Computed values

HSE06 ΔSCF on r2SCAN+rVV10 geometries run on Si(100)-(2×1), with one F on each dimer atom, O atom (bonded to 2 Si of the surface; one of 2 alike) of reacted RuO4 (split into O2Ru (on Si) and 2 × O (on Si)), coverage 0.85 per nm² (remark: its lab check passed, but had no case like this; other products may be lower) finished: O 1s core-level binding energy (CLBE, from the surface's pre-adsorption vacuum level, aligned to one measured peak) = 537.80 eV
rev-vdW-DF2 run on uncoated beta-Mo₂N(001), ordered monolayer of the carboxylic acid C13H26O2 (R-COOH → RCOO* + ½ H2, R = dodecyl), coverage 5.54 molecules nm⁻², 1 per surface cell (remark: this kind of calculation missed its lab check; r2SCAN+rVV10's magnetism here may be an artefact; such tilts were far too large) finished: tilt angle of the tails relative to the surface normal = 23 °
HISS run on m-ZrO₂, Ir(Zr), net spin moment: 1 μB for charge 0, 0 μB for charge -1 (remark: such values missed their lab check) finished: energy released on relaxing charge state 0 from the equilibrium geometry of charge state -1 to its own = 0.89 eV, Huang-Rhys parameter for charge state 0, from the relaxed geometry of charge state -1 = 15, ħΩ (charge 0, 0/-1 configuration coordinate) = 52 meV, energy released on relaxing charge state -1 from the equilibrium geometry of charge state 0 to its own = 0.89 eV, Huang-Rhys parameter for charge state -1, from the relaxed geometry of charge state 0 = 16, ħΩ (charge -1, 0/-1 configuration coordinate) = 50 meV
HSE06 on r2SCAN geometries run on amorphous phase of In-Ga-Zn-O with 2:3:1 cation stoichiometry, O atom (bonded to 1 In and 2 Ga; 3.66 Å from the defect) at an O vacancy holding two H (charge 0; as two H on metals; the missing O was bonded to 1 In and 2 Ga; nearest metals In at 1.9 Å, Ga at 2.0 Å, Ga at 2.5 Å, Ga at 3.2 Å and Ga at 3.6 Å) (remark: such values missed their lab check; a learned potential made the glass; includes a lasting rearrangement of the glass) finished: ¹⁷O quadrupole coupling constant (C_Q) = 4.98 MHz
r2SCAN with semicore states run on amorphous In-Ga-Zn oxide (In:Ga:Zn = 1:4:1), defect-free (remark: such values missed their lab check, which had only other elements; a learned potential made the glass) finished: per-sample mean magnitude of the ¹¹⁵In nuclear quadrupole coupling constant C_Q, averaged across 8 quenched samples = 217 MHz, lowest per-sample mean magnitude of the ¹¹⁵In nuclear quadrupole coupling constant C_Q across 8 quenched samples = 185 MHz, mean absolute ¹¹⁵In quadrupolar coupling constant C_Q (maximum of 8 quenched samples) = 245 MHz, 1σ of the mean absolute ¹¹⁵In C_Q over 8 quenched samples = 21 MHz
rev-vdW-DF2 run on reaction Ni(CH3C(CH2)CH3)Cl* → NiCl* + CH3C(CH2)CH3* on Al-terminated NiAl(100) (remark: this method missed its lab check; a bond is so stretched that an adsorbate may be little more than its pieces; the barrier may be too low, as DFT didn't follow the whole path) finished: Ea from the adsorbed reactant = 0.61 eV
r2SCAN+rVV10 run on lone Zr atom on a substrate-free pristine 1T-PtS₂ single layer, at the highest point of the minimum-energy path through the sheet finished: energy penalty for distorting the sheet = 5.68 eV
r2SCAN molecular dynamics run on N2 O1 Si2, lattice Si atom given an initial recoil energy, sinoite structure, c < b < a, PKA with 3 N and 1 O nearest neighbours, 200 atoms at 0 K, launch direction [-0.32 1 -0.84] lying 36° from the nearest bond, closest pass 1.0 Å to the O atom 3.6 Å ahead, a single trajectory at a recoil energy of 61.6 eV finished: distance between the recoiling atom and its original site 413.66 fs into the recoil = 4.44 Å, distance between the recoiling atom and its original site 619.76 fs into the recoil = 3.62 Å
rev-vdW-DF2 run on decomposition of surface-bound CH₂CH₂I to surface-bound CH₂CHI and hydrogen adatom on Pt(111) finished: dTS(C-H), breaking bond = 1.43 Å, magnitude of the imaginary vibrational wavenumber at the saddle point, slab kept rigid = 729 cm^-1, Bader charge on the adsorbate in the transition state (net) = 0.36 e, ZPVE correction to the forward barrier height = -0.16 eV
RPBE on rescaled rev-vdW-DF2 geometries run on S migration toward the Al/Ru-terminated (110) face of RuAl from just beneath it, sulfur at 1.3 atoms per nm², moving from its lowest energy minimum at depths of 2.15 to 4.3 Å to its lowest at depths up to 2.15 Å (remark: not checked against measurements; metastable, as a structure with a displaced host atom lies lower; the saddle leads to a state with a displaced host atom; not the effective barrier, as the route passes a lower minimum that would trap the atom) finished: energy of the saddle point relative to the starting site, without zero-point energy = 0.73 eV
DFT-HSE06 run on N on O's site with added H near the interface of amorphous Al2O3 on amorphous InGaZnO4, 6.5 Å into the amorphous InGaZnO4 from interface 1 (remark: one site in one model; a metastable level; the glass itself may hold the carrier; the passivant doesn't stay bonded at the defect; includes a wider rearrangement of the stack; this method missed its lab check) finished: defect level (+3/+2) above EV of a-InGaZnO₄ = 2.42 eV
LC-ωPBE-D3(BJ)/SMD//B3LYP-D4 run on Si–O bond scission of Si(OH)₂–O by HF together with H₃PO₄ in water, cyclic Si(OH)₂O(SiH₂O)₂ (cluster model for strained SiO₂), 3 additional explicit water molecules, 1 M preassociated etchant, associative pathway (remark: this method missed its lab check) finished: Gibbs free energy barrier at 25 °C (largest rise from the reactants or any preceding minimum) = 52.1 kJ/mol, log10 of the reaction rate per bond in 1/s from the Eyring equation at 25 °C with the preassociated etchant complex at 1 M = 3.7
rev-vdW-DF2//r2SCAN+rVV10 run on MgF₂(110), reaction Mg(CF3COO)2* → Mg vacancy + Mg(CF3COO)2(g) at a top Mg atom (originally bonded to 5 F), 1.58 nm² surface cell (remark: not checked against measurements; a state may be metastable) finished: energy to desorb the etch product = 4.75 eV
LAK on r2SCAN geometries run on amorphous In₂O₃, O atom (bonded to 4 In at 2.12 to 2.25 Å), pristine, quenched model 7 (remark: such values missed their lab check; a learned potential made the glass) finished: ¹⁷O quadrupole coupling constant (C_Q) = 1.29 MHz
rev-vdW-DF2 run on H-covered GaN(0001), band of the Ga-H stretch of GaH bonded to three N (2 modes per cell) at the reacting site before the step H* + H* → H2(g) (at two neighbouring top atoms (Ga-H and Ga-H); with H on three top atoms in four), cell area 1.0 nm² (remark: not checked against measurements) finished: IR intensity per cell with the field normal to the surface = 50 km/mol
PBEsol on r2SCAN geometries run on Cl-terminated Ge(111) (one Cl per surface Ge atom), recoil ejection of GeCl from the surface, T = 0 K, supercell area 1.25 nm², outward normal recoil of the whole GeCl species, with its Ge atom 2.16 Å deeper than the topmost atom and 3 Ge–Ge bonds to the surface (remark: the same calculation in r2SCAN missed its lab check on differences between elements' cohesive energies) finished: neutral GeCl removal energy at frozen geometry = 4.59 eV
HISS run on 4H-SiC, nearest-neighbor O(C)–Hᵢ pair, at a hexagonal (h) C lattice site, total spin moment 0 μB in the +3 charge state and 1 μB in the +2 charge state (remark: one charge is never the lowest (negative U); the pair isn't bound at some charges) finished: mass-weighted structural difference ΔQ = (Σ mi ΔR_i²)^½ between charge states +3 and +2 = 4.21 amu^½ Å, largest atomic displacement between the +3 and +2 charge states = 0.87 Å
optB88-vdW//rev-vdW-DF2 run on SiH₂Cl₂ on Si-terminated tetragonal WSi₂(112) with 4.8 CH₃ nm⁻² preadsorbed, surface cell area 1.24 nm² (remark: the same calculation in rev-vdW-DF2 missed its lab check on clean surfaces) finished: adsorption energy ΔE_ads (exothermic negative) = -0.36 eV, weakening of adsorption relative to the clean surface (positive if weaker) = 0.10 eV
DFT-HSE06 run on near-interface N_O with added H in a-SiO₂/a-InGaZnO₄ (model 2), within non-crystalline InGaZnO₄, 6.4 Å from interface no. 1 (remark: one site in one model; shallow levels aren't counted; includes a wider rearrangement of the stack; a more oxidized form may be more stable; its depth differs with its charge) finished: equilibrium charge state for EF = E_VBM of a-InGaZnO₄ = 6 e, stable charge state at the CBM of amorphous InGaZnO₄ = 0.00 e
DFT-HSE06 run on wurtzite ZnO with scandium substituted on 8.33% of cation sites and a compensating cation-vacancy concentration of 4.17% of cation sites, no applied stress, one SQS realization with cell contents Zn₄₂Sc₄O₄₈ (remark: this method missed its lab check) finished: theoretical Eg (counting any defect levels) = 2.75 eV
r2SCAN+rVV10 on rescaled r2SCAN geometries run on cubic Al1 Sc1 (Pm3̄m, cubic), helium trapped by the scandium vacancy, He surrounded by 8 Al and 6 Sc, including the cost of creating the vacancy, relative to gas-phase He and pure elemental Sc (remark: not checked against measurements) finished: dissolution energy neglecting zero-point vibrations = 2.49 eV, energy of dissolution (r2SCAN ZPVE included) = 2.56 eV
RPBE//rev-vdW-DF2 run on reaction Rh(Me-amd)(CO)2* → Rh(CO)2* + Me-amd* on Rh(111) precovered with 5.7 NH per nm², 1.57 nm² cell, Me-amd: N,N'-dimethylacetamidinate (remark: the barrier may be too high, as the path starts above the reactants' lowest state) finished: Ea from the adsorbed reactant = 1.06 eV, apparent activation barrier, referenced to the gas-phase reactant = 0.80 eV
HSE06 ΔSCF on r2SCAN+rVV10 geometries run on AlN(0001) with 75% F coverage relative to the top-layer Al sites, surface Al atom (bonded to F and 3 N; 1.8 Å below the adsorbate-free surface's top heavy atom) beside reacted ZnEt2 (split into C2H5Zn (on F) and C2H5 (on Al)), at a coverage of 1.00/nm² (remark: its lab check passed, but had no case like this; the slab has an unscreened polarization field; the slab's own field lowers the top's lines by roughly 0.55 eV against the substrate's; its calibration, in a metal, may not carry over; other products may be lower) finished: Al 2p3/2 core-level binding energy (CLBE, from the surface's pre-adsorption vacuum level, aligned to one measured peak) = 80.04 eV
DFT-HSE06 run on monoclinic HfO₂ (P2₁/c, monoclinic), nearest-neighbor In(Hf)–Lu(Hf) pair, spin magnetic moments of 1 and 0 μB in charge states -1 and -2, respectively, metastable in charge state -1 (remark: one charge is never the lowest (negative U); the pair isn't bound at some charges; the host also self-traps holes; from an extrapolated curve; such barriers missed their lab check, and real ones can be far lower) finished: classical hole trapping barrier from configuration-coordinate potential energy curves, defect charge -2 before capture = 0.02 eV, ΔEb for h⁺ capture (Marcus), initial charge state -2 = 0.04 eV
rev-vdW-DF2 run on reaction Cu(hfac)2* → Cu(CF3C(O)CC(CF3)O)(hfac)* + H* on Al/Cu-terminated η2-CuAl(001) (axes b < c < a), hfac: hexafluoroacetylacetonate (remark: this method puts whole depositions too far uphill) finished: energy of reaction with all species adsorbed separately = -0.17 eV
HSE06 on r2SCAN geometries run on chlorinated α-Al2O3(0001), with 5.1 terminal Cl and 5.1 bridging OH per nm², recoil ejection of Cl from the surface, 1.37 nm² slab at 0 K, outermost Cl launched along the outward normal, 1 bond to substrate Al (remark: not checked against measurements) finished: ΔE for removal of neutral Cl to infinity (all atoms frozen) = 5.33 eV
RPBE run on a single W adatom on Ta(110) with Zr in a quarter of its top layer (remark: not checked against measurements; the added element's arrangement is assumed) finished: Ea for hopping along the fast-diffusion direction = 1.554 eV, Ea for exchange with a surface atom = 2.233 eV
TASK on r2SCAN+rVV10 geometries run on (001)-oriented polar orthorhombic Hf₀.₅Zr₀.₅O₂ film (space group Pca2_1) between two short-circuited TiN(110) electrodes, cation-ordered monodomain film of 8 cation layers, rocksalt TiN electrodes strained to the film lattice, sharp interfaces, P relative to cubic fluorite (remark: the same calculation in HSE06 missed its lab check) finished: φBn at the interface where P points from the film into the electrode = 0.78 eV
r2SCAN+rVV10 on r2SCAN geometries run on W interstitial in a-Si₃N₄, charge q = +1, average of all cells (remark: not checked against measurements; a learned potential made the glass; charge or spin leaves the guest in some cells; an electronic state is unsure; a saddle is unconfirmed; the guest binds to a flaw of the glass in some cells; the glass settles at the lowest site, which raises the barrier) finished: migration barrier over 10 Å from the lowest-energy site = 5.04 eV
DFT-PBEsol run on a single Fe adatom on Zn(0001) (remark: the same calculation in r2SCAN+rVV10 missed its lab check on barriers) finished: Ea for hopping along the fast-diffusion direction = 0.155 eV, Ea for exchange with a surface atom = 0.608 eV
HSE06 ΔSCF on r2SCAN+rVV10 geometries run on (101) surface of α-cristobalite SiO₂ with a single-silanol density of 4.9 nm⁻², C atom (in C4H11N2Sb; bonded to 3 H and N; C-N 1.47 Å; one of 2 alike) of the adsorbed product of the step O-Sb(NMe2)2* + H → O-Sb(NMe2)(NMeCH2)* + H2 (earlier: Sb(NMe2)3 binds at O-H and loses NMe2 as HNMe2), at a coverage of 0.61/nm² (remark: its lab check passed, but had no case like this; the product may have lower forms; less sure, as electrons probably drifted into a level that the hole pulls down) finished: C 1s core-level binding energy (CLBE, from the surface's pre-adsorption vacuum level, aligned to one measured peak) = 291.25 eV
HSE06 on r2SCAN geometries run on amorphous phase of In-Ga-Zn-O with 1:1:2 cation stoichiometry, O atom (bonded to 1 In, 1 Ga and 2 Zn; 2.59 Å from the defect) at interstitial H (charge +1; as a hydroxyl; nearest metals Zn at 2.4 Å, In at 2.6 Å, In at 2.7 Å, Zn at 2.9 Å and Zn at 3.0 Å) (remark: such values missed their lab check; a learned potential made the glass) finished: ¹⁷O quadrupole coupling constant (C_Q) = 2.02 MHz